First-principles data

| Crystal | Symmetry | Functional | Result |
|---|---|---|---|
| AlIn2La3 | P-3m1 | r2SCAN | mean net atomic charge of La from Bader analysis 1.16 e; mean net atomic charge of In from Bader analysis -1.16 e; mean net atomic charge of Al from Bader analysis -1.17 e |
| YAu2Bi | Fm-3m | r2SCAN | mean net atomic charge of Y from Bader analysis 1.81 e; mean net atomic charge of Au from Bader analysis -1.00 e; mean net atomic charge of Bi from Bader analysis 0.19 e |